O vacancy with added 2 H near the interface of amorphous Al2O3 on ZnO(11-20), 0.5 Å into the amorphous Al2O3 from interface 1 by HSE06 (remark: one site in one model; the passivant doesn't stay bonded at the defect; this method missed its lab check) -> E(+4/+2) − E_V, with E_V of ZnO 1.10 eV